{"compound": "HfTi4Sn", "space_group": "P6/mmm", "method": "r²SCAN", "log-log slope of magnetic moment versus volume": 1.82, "K [GPa]": 108}
{"compound": "La2MnIr4Ga3", "space_group": "P-4m2", "method": "r²SCAN", "average QTAIM charge of La [e]": 1.66, "average QTAIM charge of Mn [e]": 0.72, "average QTAIM charge of Ir [e]": -1.31, "average QTAIM charge of Ga [e]": 0.40}
{"compound": "TaMn2Pd9", "space_group": "P4/mmm", "method": "r²SCAN", "bulk modulus [GPa]": 176}
{"compound": "Sr₄PtZr₃O₁₂", "space_group": "P1̄, No. 2", "method": "r²SCAN", "rigidity modulus [GPa]": 85.2, "Young's modulus E [GPa]": 218, "Poisson's ratio σ": 0.28, "D_calc [g/cm^3]": 6.23, "K [GPa]": 166, "universal anisotropy index (5G_V/G_R + K_V/K_R − 6)": 0.17}
{"compound": "CsTlCdCl6", "space_group": "P312", "method": "HSE06", "calculated direct gap E_g^dir [eV]": 3.76, "calculated band gap including spin-orbit coupling [eV]": 3.72, "calculated smallest direct gap including spin–orbit coupling (SOC) [eV]": 3.74}
{"compound": "MoNiPt₂", "space_group": "I4/mmm, No. 139", "method": "r²SCAN", "total DOS at the Fermi energy calculated with SOC [per eV per atom]": 0.70}
{"compound": "La5Ir3", "space_group": "P4/ncc", "method": "r²SCAN", "La 5d orbital occupancy per atom": 2.2, "occupied La 5d band center relative to the Fermi level [eV]": -2.25, "La 4f orbital occupancy per atom": 0.2, "occupied La 4f band center relative to the Fermi level [eV]": -2.06, "Ir 5d orbital occupancy per atom": 8.0, "occupied Ir 5d band center relative to the Fermi level [eV]": -2.55}
{"compound": "Sr3In7Ga2", "space_group": "Cmmm", "method": "r²SCAN", "average Bader volume per Sr atom [Å³]": 21.0, "average Bader volume per In atom [Å³]": 31.3, "average Bader volume per Ga atom [Å³]": 26.2}
{"compound": "C15 HfZn2", "space_group": "Fd-3m", "method": "r²SCAN", "real permittivity ε′ at 633 nm": -5.9, "imaginary part of the relative permittivity at 633 nm": 18}
{"compound": "NdRhSn", "space_group": "P-62m", "method": "r²SCAN", "plasma energy ħω_p [eV]": 2.90, "square root of the mean-square Fermi velocity [×10⁵ m/s]": 2.98, "product of resistivity and mean free path [×10⁻¹⁶ Ω m²]": 19.8, "smallest principal plasma frequency [eV]": 2.67, "largest principal plasma frequency [eV]": 3.31, "resistivity scaling figure of merit ρλ for the best axis [×10⁻¹⁶ Ω m²]": 15.2}
{"compound": "Ba₆AuSe₂I₃", "space_group": "C2/m, No. 12", "method": "r²SCAN+rVV10", "Ba 5p orbital occupancy per atom": 6.0, "occupied Ba 5p band center relative to the Fermi level [eV]": -14.82, "Au 5d orbital occupancy per atom": 9.8, "occupied Au 5d band center relative to the Fermi level [eV]": -4.71, "Se 4p orbital occupancy per atom": 5.4, "occupied Se 4p band center relative to the Fermi level [eV]": -3.76}
{"compound": "SmRh₆Ge₄", "space_group": "P6̄m2, No. 187", "method": "r²SCAN", "average QTAIM charge of Sm [e]": 1.67, "average QTAIM charge of Rh [e]": -0.46, "average QTAIM charge of Ge [e]": 0.27}
{"compound": "CoPt₂", "space_group": "I4/mmm, No. 139", "method": "r²SCAN", "Co 3d orbital occupancy per atom": 7.6, "occupied Co 3d band center relative to the Fermi level [eV]": -2.89, "Pt 5d orbital occupancy per atom": 9.0, "occupied Pt 5d band center relative to the Fermi level [eV]": -3.51}
{"compound": "Mg₂VBr₆", "space_group": "C2/m, No. 12", "method": "r²SCAN+U+rVV10", "calculated VBM–CBM gap [eV]": 3.32}
{"compound": "C₂₂H₃₆N₆NiO₂S₄", "space_group": "P1̄, No. 2", "method": "r²SCAN+rVV10", "O NQCC (absolute value) [MHz]": 7.77, "highest zero-field quadrupole resonance frequency of the O nuclei [MHz]": 2.22}
{"compound": "Rb₃SF", "space_group": "P4/mbm, No. 127", "method": "r²SCAN+SOC", "valence-band split-off energy [eV]": 0.067, "valence-band spin splitting [meV]": 0.00, "α (VB spin splitting) [eV Å]": 0.00, "spin-splitting energy ΔE (CB) [meV]": 0.00, "spin-splitting coefficient α_CB [eV Å]": 0.00}
{"compound": "Y2IrGeSi", "space_group": "C2/m", "method": "r²SCAN", "N(E_F) [per eV per atom]": 0.40}
{"compound": "CsCdRuBr6", "space_group": "C2", "method": "r²SCAN+rVV10 shifted to the HSE06 gap", "n(0)": 1.91, "clamped-ion dielectric permittivity ε(∞)": 3.64, "refractive index at 589 nm": 2.25, "Δn(λ → ∞)": 0.077, "birefringence at 589 nm": 0.665, "energy at which direct absorption first reaches 1 per micrometre [eV]": 2.00}
{"compound": "V₂O₃F₃", "space_group": "P1, No. 1", "method": "r²SCAN+U", "44 component of the elastic stiffness tensor in Voigt notation [GPa]": 55.0, "55 component of the elastic stiffness tensor in Voigt notation [GPa]": 44.9, "66 component of the elastic stiffness tensor in Voigt notation [GPa]": 42.5, "14 component of the elastic stiffness tensor in Voigt notation [GPa]": 23.8, "15 component of the elastic stiffness tensor in Voigt notation [GPa]": -20.9, "16 component of the elastic stiffness tensor in Voigt notation [GPa]": -12.9}
{"compound": "RbBeCrTe3", "space_group": "Cmcm", "method": "r²SCAN+rVV10", "V_zz(Rb) [×10²¹ V/m²]": 2.73, "quadrupole asymmetry parameter for rubidium": 0.53, "Rb NQCC (absolute value) [MHz]": 8.81, "highest zero-field quadrupole resonance frequency of the Rb nuclei [MHz]": 4.61, "V_zz(Be) [×10²¹ V/m²]": 0.15, "quadrupole asymmetry parameter for beryllium": 0.76}
{"compound": "TlIrTeO₆", "space_group": "Imma, No. 74", "method": "HSE06", "calculated VBM–CBM gap [eV]": 1.33}
{"compound": "CeCoSb2", "space_group": "P4/nmm", "method": "r²SCAN", "hyperbolic bandwidth [eV]": 0.00, "average interband contribution to Im(ε) in the 800–2500 nm range": 33}
{"compound": "CuGe3As4", "space_group": "Pmn21", "method": "r²SCAN", "Cu–As nearest-neighbor distance [Å]": 2.36, "Ge–As nearest-neighbor distance [Å]": 2.46}
{"compound": "BaAl₄As₂O₁₂", "space_group": "I4/m, No. 87", "method": "HSE06", "calculated direct gap E_g^dir [eV]": 5.92, "calculated band gap including spin-orbit coupling [eV]": 5.92}
{"compound": "Na₂FeF₅", "space_group": "C2/c, No. 15", "method": "HSE06", "max abs(m) in Fe atomic spheres [Bohr magnetons]": 4.10, "max abs(m) in F atomic spheres [Bohr magnetons]": 0.10}
{"compound": "SrZnCo₂F₈", "space_group": "P2/m, No. 10", "method": "r²SCAN+U", "largest local spin moment inside an integration sphere [Bohr magnetons]": 2.63}
{"compound": "Ba2Zn2AsPO", "space_group": "Cm", "method": "r²SCAN", "energy separation ΔE to the next valence band [eV]": 0.00}
{"compound": "Ca₃Bi₅", "space_group": "I4̄m2, No. 119", "method": "r²SCAN+rVV10", "total DOS at the Fermi energy calculated with SOC [per eV per atom]": 0.36}
{"compound": "Cu₂ZrGa", "space_group": "Fm3̄m, No. 225", "method": "r²SCAN", "reflectance (λ = 450 nm) [%]": 47, "reflectance (λ = 550 nm) [%]": 44, "reflectance (λ = 633 nm) [%]": 48, "reflectance (λ = 650 nm) [%]": 48}
{"compound": "LiTlZrCl₆", "space_group": "P3̄1c, No. 163", "method": "r²SCAN+rVV10", "n-type DOS effective mass [mₑ]": 3.7, "effective conduction band density of states (300 K) [per cm³]": 1.8e+20, "energy separation between the two lowest conduction bands [eV]": 0.05, "valence-band hole effective mass [mₑ]": 0.84, "DOS effective mass m*_DOS (holes) [mₑ]": 0.82, "effective density of states in the valence band at room temperature [per cm³]": 1.8e+19}
{"compound": "VMnFe₄Si₂", "space_group": "R3̄m, No. 166", "method": "r²SCAN", "resistivity–mean free path product along the worst axis [×10⁻¹⁶ Ω m²]": 62.9, "transport spin polarisation [%]": 100}
{"compound": "Am₂O₂I", "space_group": "C2/m, No. 12", "method": "r²SCAN", "Am 6d orbital occupancy per atom": 1.2, "occupied Am 6d band center relative to the Fermi level [eV]": -4.77, "Am 5f orbital occupancy per atom": 6.6, "occupied Am 5f band center relative to the Fermi level [eV]": -0.68, "O 2p orbital occupancy per atom": 4.7, "occupied O 2p band center relative to the Fermi level [eV]": -4.64}